Calculated properties

DFT (r2SCAN) run on one extra H2O molecule (intact or dissociated into two OH groups) in low-density a-InGaZnO₄ (5.53 g/cm³), at a site beside a void where it rests at charge 0 as two hydroxyls, with O bonded to Ga at 1.97 Å, In at 2.15 Å, and O bonded to Ga at 1.93 Å, In at 2.16 Å (remark: a learned potential made the glass; not checked against measurements, and a related check on crystals missed; one site in one model) finished: energy difference ΔE (two hydroxyls minus intact molecule) = -0.12 eV